HSEsol gives Pb2O3 (P21/c) a calculated bandgap energy of 1.94 eV.

DFT-PBE gives α-Ga2O3 (R-3c) (+2.4% uniaxial strain along [0001]) a lattice parameter a of 5.040 Å, a c-axis lattice parameter of 13.97 Å, a crystal density of 6.077 g/cm³, an average nearest-neighbor distance of 1.960 Å, a min. Ga–1NN distance of 1.960 Å and a longest Ga bond length in the first coordination shell of 2.118 Å. In the lab, unstrained Ga2O3 (alpha, R-3c) shows a density of 6.44 g/cm³. In the lab, unstrained Ga2O3 (α (corundum type), R-3c) shows a = 4.979, c = 13.429 Å (297 K, X-ray diffraction).

GLLB-SC gives TiO2 (P3221) a me* of 1.40 m_0. In the lab, TiO2 (anatase, I41/amd) shows an electron mass of 1 m_e (approximate).

DFT-PBE gives LiPdGa6 (P4/mmm) a volume of 18.9 Å³/atom.